DFT results

[r2SCAN+U] strontium chromite (SrCrO₃) (space group P4/mmm, tetragonal): bulk modulus = 188 GPa [lab value: SrCrO3 (perovskite, Pm-3m): bulk modulus = 178 GPa (298 K, high-pressure x-ray diffraction)]